Compound	Space group	Functional	Result
monoclinic MnTi(PO4)2	P21/m, no. 11	r²SCAN+U	mean Mn Bader volume 10.3 Å3; mean Ti Bader volume 7.2 Å3; mean P Bader volume 2.8 Å3; mean O Bader volume 15.3 Å3
triclinic C16H15FN4O	P-1, no. 2	r²SCAN+rVV10	mean C Bader volume 9.3 Å3; mean H Bader volume 5.6 Å3; mean O Bader volume 18.6 Å3; mean N Bader volume 13.3 Å3; mean F Bader volume 16.5 Å3
Ca3Au4Sn4	Immm	r²SCAN	mean Ca Bader volume 14.6 Å3; mean Au Bader volume 30.0 Å3; mean Sn Bader volume 25.0 Å3
monoclinic Cr2V4S9	C2/c, no. 15	r²SCAN	mean Cr Bader volume 9.7 Å3; mean V Bader volume 9.6 Å3; mean S Bader volume 22.3 Å3
RbTl2BiBr6	R3	r²SCAN+rVV10	mean Rb Bader volume 28.1 Å3; mean Tl Bader volume 34.9 Å3; mean Bi Bader volume 22.2 Å3; mean Br Bader volume 41.8 Å3
cubic YHg	Pm-3m, no. 221	r²SCAN	mean Y Bader volume 17.1 Å3; mean Hg Bader volume 33.7 Å3
monoclinic Zn3Ga13	Cm, no. 8	r²SCAN	mean Zn Bader volume 15.6 Å3; mean Ga Bader volume 18.0 Å3
monoclinic YScCr2Si2C	Cm, no. 8	r²SCAN	mean Y Bader volume 14.5 Å3; mean Sc Bader volume 11.3 Å3; mean Cr Bader volume 12.4 Å3; mean Si Bader volume 22.1 Å3; mean C Bader volume 15.0 Å3
monoclinic FrAlSe2	C2/c, no. 15	r²SCAN+rVV10	mean Fr Bader volume 44.2 Å3; mean Al Bader volume 6.0 Å3; mean Se Bader volume 43.7 Å3
Zr2BiP	R3m	r²SCAN	mean Zr Bader volume 15.5 Å3; mean Bi Bader volume 33.0 Å3; mean P Bader volume 24.2 Å3
tetragonal TiVNi	P4/nmm, no. 129	r²SCAN	mean Ti Bader volume 10.4 Å3; mean V Bader volume 14.7 Å3; mean Ni Bader volume 15.1 Å3
Ba2HfTiN4	P4mm	r²SCAN	mean Ba Bader volume 24.9 Å3; mean Hf Bader volume 11.5 Å3; mean Ti Bader volume 8.3 Å3; mean N Bader volume 16.5 Å3
monoclinic SrNi(CN)4·5H2O	C2/m, no. 12	r²SCAN+rVV10	mean Sr Bader volume 16.6 Å3; mean Ni Bader volume 12.1 Å3; mean C Bader volume 11.0 Å3; mean O Bader volume 18.3 Å3; mean N Bader volume 19.6 Å3; mean H Bader volume 2.2 Å3
MnPd6Au12	R-3	r²SCAN	mean Mn Bader volume 9.9 Å3; mean Pd Bader volume 15.3 Å3; mean Au Bader volume 18.5 Å3
rhombohedral FrFe(SeO4)2	R-3, no. 148	r²SCAN+U	mean Fr Bader volume 42.5 Å3; mean Fe Bader volume 7.5 Å3; mean Se Bader volume 8.4 Å3; mean O Bader volume 16.4 Å3
monoclinic Y3RuSn3	C2/m, no. 12	r²SCAN	mean Y Bader volume 17.5 Å3; mean Ru Bader volume 26.1 Å3; mean Sn Bader volume 32.4 Å3
tetragonal Y4Ir3Ga16	P4/mmm, no. 123	r²SCAN	mean Y Bader volume 15.4 Å3; mean Ir Bader volume 23.1 Å3; mean Ga Bader volume 17.8 Å3
triclinic Fr2PSe5	P-1, no. 2	r²SCAN+rVV10	mean Fr Bader volume 44.1 Å3; mean P Bader volume 15.4 Å3; mean Se Bader volume 36.5 Å3
tetragonal Cs2CuI2Cl4	I4/mmm, no. 139	r²SCAN+rVV10	mean Cs Bader volume 37.6 Å3; mean Cu Bader volume 11.2 Å3; mean I Bader volume 40.4 Å3; mean Cl Bader volume 30.3 Å3
YV2Fe5Co5	Imm2	r²SCAN	mean Y Bader volume 14.2 Å3; mean V Bader volume 11.1 Å3; mean Fe Bader volume 12.8 Å3; mean Co Bader volume 13.6 Å3
monoclinic Ba3ScSb3	P21/c, no. 14	r²SCAN+rVV10	mean Ba Bader volume 31.9 Å3; mean Sc Bader volume 13.6 Å3; mean Sb Bader volume 58.4 Å3
orthorhombic CaCuScTeS2	Cmcm, no. 63	r²SCAN	mean Ca Bader volume 14.4 Å3; mean Cu Bader volume 13.4 Å3; mean Sc Bader volume 10.8 Å3; mean Te Bader volume 37.6 Å3; mean S Bader volume 29.8 Å3
rhombohedral Sc4CuAgGa2	R-3m, no. 166	r²SCAN	mean Sc Bader volume 12.0 Å3; mean Cu Bader volume 22.6 Å3; mean Ag Bader volume 25.5 Å3; mean Ga Bader volume 26.6 Å3
tetragonal La2MgPd4P3	P-4m2, no. 115	r²SCAN	mean La Bader volume 20.9 Å3; mean Mg Bader volume 6.1 Å3; mean Pd Bader volume 19.8 Å3; mean P Bader volume 19.2 Å3
Li5Ca7Sn11	Cmcm	r²SCAN	mean Li Bader volume 4.2 Å3; mean Ca Bader volume 16.0 Å3; mean Sn Bader volume 45.2 Å3
Hf2Zr3TiN6	C2/m	r²SCAN	mean Hf Bader volume 10.7 Å3; mean Zr Bader volume 11.5 Å3; mean Ti Bader volume 8.7 Å3; mean N Bader volume 12.3 Å3
monoclinic C8H16N2O6	P21/c, no. 14	r²SCAN+rVV10	mean C Bader volume 7.8 Å3; mean H Bader volume 3.8 Å3; mean O Bader volume 17.4 Å3; mean N Bader volume 10.6 Å3
monoclinic Ba2AuGa	P21/m, no. 11	r²SCAN	mean Ba Bader volume 32.7 Å3; mean Au Bader volume 38.1 Å3; mean Ga Bader volume 34.0 Å3
W7MoSe16	P-6m2	r²SCAN+rVV10	mean W Bader volume 14.2 Å3; mean Mo Bader volume 13.7 Å3; mean Se Bader volume 23.9 Å3
orthorhombic Pd5CuAu6	Immm, no. 71	r²SCAN	mean Pd Bader volume 15.1 Å3; mean Cu Bader volume 11.3 Å3; mean Au Bader volume 17.4 Å3
tetragonal PuPd5Al2	I4/mmm, no. 139	r²SCAN	mean Pu Bader volume 18.6 Å3; mean Pd Bader volume 19.7 Å3; mean Al Bader volume 5.8 Å3
orthorhombic CaSc5Zn6	Immm, no. 71	r²SCAN	mean Ca Bader volume 13.6 Å3; mean Sc Bader volume 12.7 Å3; mean Zn Bader volume 25.6 Å3